DFT results

At the r2SCAN0 level, TiSnO4 (space group I41md, #109) (remark: doubtful: it includes the strain energy of another functional's geometry) shows a ΔH_mix relative to SnO2 (P42/mnm) and TiO2 (P42/mnm) of 40.83 meV atom⁻¹.